Calculations on the first intermediate in the aqueous cleavage of the Si-N bond of Si(NHSiH3)3-NH2 (a cluster model of silicon nitride) by NH2O⁻ (3 further explicit waters, etchant at 1 mol/L, associative path; at this point: adduct) with ωB97M-V/SMD//B3LYP-D4 yield a Si-N Wiberg bond order (bond to the leaving group) of 0.59, an intrinsic atomic orbital charge on the central Si of 1.68 e, an intrinsic atomic orbital charge on the leaving N of -0.98 e and a Si-O Wiberg bond order (new bond) of 0.48.

With PBE0-D3(BJ)/SMD//B3LYP-D4 with no outer waters, we obtain for the aqueous conversion of [HfCl(OH)3(H2O)2] (distorted octahedral, singlet) to [HfCl(OH)3(H2O)3] (capped octahedral, singlet) (balanced by liquid water) (remark: not checked against measurements) a standard Gibbs energy change at 25 °C of 29.9 kJ/mol.

Calculations on (cyclopentadienyl)tris(dimethylamido)hafnium adsorbed on a full inhibitor layer of pivalic acid (bound by tBuCOOH + OH* → C5H9O2* + H2O; 2.8 per nm²), less one molecule per cell, on amorphous SiO2 with 4.1 OH per nm² (1.45 nm² cell) with HSE06-D3(BJ)//r²SCAN+rVV10 (remark: not checked against measurements; one patch of a glass that a learned potential made; the slab has a lower form) yield a molecular adsorption energy (negative if bound) of -1.07 eV.

With DFT (r2SCAN), we obtain for substitutional F at the O site in amorphous InGaZnO4 (charge -1, as a fluoride ion, with two electrons trapped near it, with F bonded to Ga at 2.13 Å, In at 2.21 Å, In at 2.32 Å, In at 2.50 Å) (remark: a learned potential made the glass; in a larger cell the conduction band may take its electrons) a highest harmonic wavenumber of the defect's atoms, with the host held of 368 cm-1 and a Bader charge of that F of -0.82 e.